According to DD-RSH-CAM, Be-site P in wurtzite BeO (#186) has a distance from the P atom to its nearest neighbour, O (charge -1) of 1.88 Å, a displacement of the P atom from the lattice site (charge -1) of 0.44 Å, a distance from the P atom to its nearest neighbour, O (charge -2) of 1.66 Å, a displacement of the P atom from the lattice site (charge -2) of 0.87 Å, a distance from the P atom to its nearest neighbour, O (charge -3) of 1.82 Å and a displacement of the P atom from the lattice site (charge -3) of 0.87 Å.
At the HSE06 level, the P interstitial in monoclinic HfO2 (#14) shows a distance from the P atom to its nearest neighbour, O (charge +5) of 1.62 Å, a distance from the P atom to its nearest neighbour, O (charge +3) of 1.58 Å, a distance from the P atom to its nearest neighbour, O (charge +1) of 1.71 Å, a distance from the P atom to its nearest neighbour, O (charge -1) of 1.76 Å and a distance from the P atom to its nearest neighbour, Hf (charge -3) of 2.46 Å.
At the DD-RSH-CAM level, the P interstitial in ordered Hf0.5Zr0.5O2 (#2) (an ordered alloy) shows a distance from the P atom to its nearest neighbour, O (charge +5) of 1.60 Å, a distance from the P atom to its nearest neighbour, O (charge +3) of 1.56 Å, a distance from the P atom to its nearest neighbour, O (charge +1) of 1.66 Å, a distance from the P atom to its nearest neighbour, O (charge -1) of 1.72 Å and a distance from the P atom to its nearest neighbour, Zr (charge -3) of 2.46 Å.
According to r²SCAN, O-site P in hexagonal GeO2 has a distance from the P atom to its nearest neighbour, O (charge +1) of 1.63 Å, a displacement of the P atom from the lattice site (charge +1) of 1.01 Å, a distance from the P atom to its nearest neighbour, Ge (charge 0) of 2.22 Å, a displacement of the P atom from the lattice site (charge 0) of 0.72 Å, a distance from the P atom to its nearest neighbour, Ge (charge -1) of 2.19 Å and a displacement of the P atom from the lattice site (charge -1) of 0.83 Å.
At the HSE06 level, P on O's site in Dy2O3 (Ia-3) shows a distance from the P atom to its nearest neighbour, O (charge +5) of 1.59 Å, a displacement of the P atom from the lattice site (charge +5) of 2.37 Å, a distance from the P atom to its nearest neighbour, O (charge +1) of 1.75 Å, a displacement of the P atom from the lattice site (charge +1) of 1.46 Å, a distance from the P atom to its nearest neighbour, Dy (charge -1) of 2.49 Å and a displacement of the P atom from the lattice site (charge -1) of 0.62 Å.
According to DD-RSH-CAM, In-site P in bixbyite In2O3 (#206) (on the 24d site with 6 O neighbours at a mean 2.19 Å) has a distance from the P atom to its nearest neighbour, O (charge +2) of 1.53 Å and a displacement of the P atom from the lattice site (charge +2) of 0.46 Å.
According to HSE06, the P interstitial in ZnInGaO4 (#160) (remark: this charge state isn't settled) has a distance from the P atom to its nearest neighbour, O (charge +5) of 1.52 Å and a distance from the P atom to its nearest neighbour, O (charge +3) of 1.63 Å.
According to HSE06, Ti-site P in cubic SrTiO3 has a distance from the P atom to its nearest neighbour, O (charge +1) of 1.75 Å and a displacement of the P atom from the lattice site (charge +1) of 0.00 Å.
According to r²SCAN, O-site P in α-Ga2O3 (#167) has a distance from the P atom to its nearest neighbour, O (charge +3) of 1.64 Å, a displacement of the P atom from the lattice site (charge +3) of 1.30 Å, a distance from the P atom to its nearest neighbour, O (charge +1) of 1.72 Å, a displacement of the P atom from the lattice site (charge +1) of 0.84 Å, a distance from the P atom to its nearest neighbour, Ga (charge -1) of 2.14 Å and a displacement of the P atom from the lattice site (charge -1) of 0.08 Å.
At the r²SCAN level, O-site P in B-Ta2O5 (on the 8f site with 2 Ta neighbours at a mean 1.92 Å) shows a distance from the P atom to its nearest neighbour, O (charge +7) of 1.54 Å, a displacement of the P atom from the lattice site (charge +7) of 1.86 Å, a distance from the P atom to its nearest neighbour, O (charge +5) of 1.55 Å, a displacement of the P atom from the lattice site (charge +5) of 1.53 Å, a distance from the P atom to its nearest neighbour, O (charge +3) of 1.61 Å and a displacement of the P atom from the lattice site (charge +3) of 1.41 Å.
At the r²SCAN level, interstitial P in alpha-TeO2 (P41212) (remark: this charge state isn't settled) shows a distance from the P atom to its nearest neighbour, O (charge +5) of 1.53 Å, a distance from the P atom to its nearest neighbour, O (charge +4) of 1.52 Å, a distance from the P atom to its nearest neighbour, O (charge +3) of 1.51 Å, a distance from the P atom to its nearest neighbour, O (charge +1) of 1.54 Å and a distance from the P atom to its nearest neighbour, O (charge -1) of 1.56 Å.
According to DD-RSH-CAM, Al-site P in α-Al2O3 has a distance from the P atom to its nearest neighbour, O (charge -3) of 1.85 Å, a displacement of the P atom from the lattice site (charge -3) of 0.83 Å, a distance from the P atom to its nearest neighbour, O (charge -4) of 1.70 Å and a displacement of the P atom from the lattice site (charge -4) of 1.29 Å.
At the r²SCAN level, P on Zr's site in ZrSiO4 (I41/amd) shows a distance from the P atom to its nearest neighbour, O (charge +1) of 1.61 Å, a displacement of the P atom from the lattice site (charge +1) of 0.83 Å, a distance from the P atom to its nearest neighbour, O (charge -1) of 1.72 Å, a displacement of the P atom from the lattice site (charge -1) of 0.59 Å, a distance from the P atom to its nearest neighbour, O (charge -2) of 1.81 Å and a displacement of the P atom from the lattice site (charge -2) of 0.38 Å.
According to r²SCAN, P on O's site in monoclinic ZrO2 (P21/c) (on the 4e site with 3 Zr + 1 O neighbours at a mean 2.21 Å) has a distance from the P atom to its nearest neighbour, O (charge +5) of 1.58 Å, a displacement of the P atom from the lattice site (charge +5) of 1.36 Å, a distance from the P atom to its nearest neighbour, O (charge +3) of 1.65 Å, a displacement of the P atom from the lattice site (charge +3) of 1.34 Å, a distance from the P atom to its nearest neighbour, O (charge +1) of 1.76 Å and a displacement of the P atom from the lattice site (charge +1) of 1.35 Å.